Simulation summary

crystal & method & nearest surface Al distance from adsorbate C [Å] & C–C bond length in the adsorbate [Å] \\
\hline
CH3CH2CH2 adsorbed on Al-terminated θ-CuAl2(001) & rev-vdW-DF2 & 2.02 & 1.53 \\